Computed values

Within r2SCAN ΔSCF, an O atom (neighbours Ga at 1.87 Å (which has 4 O), In at 2.09 Å (6 O), In at 2.12 Å (5 O)) in underdense amorphous InGaZnO4 of density 4.75 g/cm³ (melt-quench model no. 5, without defects) (remark: not checked against measurements; a learned potential made the glass) is found to have an O 1s chemical shift in binding energy, referenced to the average of all O sites in the defect-free film of -0.44 eV.